First-principles data

* C substituting for Ge in plane 1 at the interface of amorphous Ti₀.₃₃(Si,Ge)0.67 on Si₀.₅Ge₀.₅ (site 4, with 2 Ti, 2 Ge and 1 Si neighbors, sample 2): r²SCAN (VASP, relaxed) impurity segregation energy from the bulk 0.854 eV, ΔΦ_Bn -0.118 eV, added volume ΔV from the dopant -18.5 Å3
* substitutional In on Si site 2 (1 Ti, 2 Ge and 2 Si neighbors) in plane 1 of the amorphous Ti₀.₃₃(Si,Ge)0.67/Si₀.₅Ge₀.₅ interface (sample 2): HSE06 (VASP, unrelaxed) impurity segregation energy from the bulk -0.506 eV, ΔΦ_Bn 0.265 eV
* a-Ti₀.₃₃Si₀.₆₇/Si interface model 4 with As_Si in plane 4 (site 1, 4 Si in the first shell): r²SCAN (VASP, relaxed) impurity segregation energy from the bulk -0.41 eV, ΔΦ_Bn -0.959 eV, added volume ΔV from the dopant 0.342 Å3
* P-doped a-Ti₀.₅₀(Si,Ge)0.50/Si₀.₅Ge₀.₅ contact sample 14 (dopant on Si site 1, plane 2, coordination: 2 Ge + 2 Si): r²SCAN (VASP, relaxed) impurity segregation energy from the bulk -0.802 eV, ΔΦ_Bn -0.184 eV, added volume ΔV from the dopant -0.569 Å3
* Si-site Sb impurity in the amorphous overlayer of Ti₀.₃₃(Si,Ge)0.67/Si₀.₅Ge₀.₅ contact sample #4 (site #7, neighbors Ti ×4, Ge ×2, Si ×2): PET-MAD (a learned potential, unrelaxed) impurity segregation energy from the bulk -0.0552 eV
* Se substituting for Ge in plane 1 at the interface of amorphous Ti₀.₅₀(Si,Ge)0.50 on Si₀.₅Ge₀.₅ (site 3, with 4 Ti, 2 Ge and 1 Si neighbors, sample 4): r²SCAN (VASP, relaxed) impurity segregation energy from the bulk -2.85 eV, ΔΦ_Bn 0.0747 eV, added volume ΔV from the dopant 1.68 Å3
* Al for Si in the film (site 7, with 5 Ti, 2 Ge and 1 Si as neighbours) at a contact of amorphous Ti0.50(Si,Ge)0.50 on Si0.5Ge0.5, sample 3: r²SCAN (our DFT code, unrelaxed, k points: 4) impurity segregation energy from the bulk -0.19 eV, ΔΦ_Bn 0.0201 eV
* Sb_Si in the film at the a-Ti₀.₅₀Si₀.₅₀/Si interface (wide sample 10, site 10, coordination: 4 Ti, 3 Si): PET-MAD (a learned potential, unrelaxed) impurity segregation energy from the bulk -0.834 eV
* a-Ni₀.₅₀Si₀.₅₀/Si interface model 2 with B_Si in plane 2 (site 2, 4 Si in the first shell): r²SCAN (VASP, relaxed) impurity segregation energy from the bulk -0.0316 eV, ΔΦ_Bn 0.307 eV, added volume ΔV from the dopant -11.1 Å3
* a-Ti₀.₅₀(Si,Ge)0.50/Si₀.₅Ge₀.₅ (wide contact sample 2, dopant: Sn on Ge, plane 5, site 8, NN: 1 Ge, 3 Si): HSE06 + spin-orbit coupling impurity segregation energy from the bulk -0.0231 eV, ΔΦ_Bn -0.000363 eV
* B for Si in the film (site 3, with 4 Ti and 1 Si as neighbours) at a contact of amorphous Ti0.50Si0.50 on Si, sample 10: PET-MAD (a learned potential, unrelaxed) impurity segregation energy from the bulk -0.102 eV
* substitutional As on Si site 3 (2 Ti, 1 Ge and 3 Si neighbors) in plane 2 of the amorphous Ti₀.₆₂(Si,Ge)0.38/Si₀.₅Ge₀.₅ interface (sample 4): HSE06 + spin-orbit coupling impurity segregation energy from the bulk -0.375 eV, ΔΦ_Bn -0.185 eV
* P for Si in plane 5 (site 1, with 4 Si as neighbours) at a contact of amorphous Ti0.50Si0.50 on Si, sample 17: r²SCAN (VASP, relaxed, k points: 6) impurity segregation energy from the bulk -0.394 eV, ΔΦ_Bn -0.801 eV, added volume ΔV from the dopant -3.08 Å3
* sulfur dopant replacing germanium at film site 1, next to 3 Ge and 1 Si atoms, in sample 17 of an amorphous Ti₀.₅₀(Si,Ge)0.50 contact to Si₀.₅Ge₀.₅: PET-MAD (a learned potential, unrelaxed) impurity segregation energy from the bulk -1.19 eV
* substitutional In on Si site 8 of plane 4, with 4 Si nearest neighbors, in wide sample 9 of an amorphous Ti₀.₅₀Si₀.₅₀ contact to Si: HSE06 + spin-orbit coupling impurity segregation energy from the bulk -0.841 eV, ΔΦ_Bn 0.408 eV
* Sn for Si in plane 2 (site 4, with 2 Ti and 3 Si as neighbours) at a contact of amorphous Ti0.50Si0.50 on Si, sample 23: r²SCAN (VASP, relaxed) impurity segregation energy from the bulk -0.99 eV, ΔΦ_Bn -0.00598 eV, added volume ΔV from the dopant 8.37 Å3